DFT results

Ba5Ge2Bi (#140), Vac_Ge×, 32-atom cell, μi = μi(pure element) | DFT (PBEsol) | formation enthalpy 1.95 eV
Ga2Sr3O6 (#139) | DFT (PBEsol) | me* 0.34 m₀
(0001)-oriented Pd2TeSe6 surface (#162), slab thickness = 14.5 Å | DFT (PBEsol) | work function Φ 5.11 eV
MoWS2Te2 (#10) | rVV10 | shear modulus (VRH average) 30.07 GPa | Hill Young's modulus EH 74.52 GPa | polycrystalline Poisson's ratio ν (Hill average) 0.239
GaPdLa (#187) | MACE-MPA-0 (machine-learned potential) | shear modulus (VRH average) 14.55 GPa | Hill Young's modulus EH 40.66 GPa | elastic stiffness coefficient c11 96.13 GPa | elastic stiffness coefficient c12 81.30 GPa | elastic stiffness coefficient c13 50.67 GPa | elastic stiffness coefficient c33 68.61 GPa
NbTaP2 (#7) | HSE03 | calculated occupied-unoccupied gap 0.016 eV
Cd8S3Se3Te2 (#6), Vac_Se× (site 1 of 2), 32-atom cell, μi = μi(pure element) | hybrid DFT (HSE06) (remark: doubtful: it includes the strain energy of another functional's geometry) | formation enthalpy 3.09 eV
Ca2MgZnBi4 (C2), Au substituting for Zn, 1 in 4 | DFT (PBEsol) | electronic DOS in a window of about ±0.4 eV centered on the Fermi energy 0.258 states/eV per atom
InCu8 (#139) | DFT (PBEsol) | lowest zone-center optical phonon frequency (negative if imaginary) 110.0 1/cm
SrYF5 (C2/c), Br substituting for F (2-fold site), 1 in 20 | hybrid DFT (HSE06) | substitution energy 3.83 eV
TiAl (Pmma), Zr substituting for Ti (next to 6 Al and 6 Ti), 1 in 16 | r2SCAN+rVV10 | substitution energy 0.30 eV
Ga3BAs4 (#1), Te_B, 1 out of 4 | DFT-LDA | calculated occupied-unoccupied gap 0.000 eV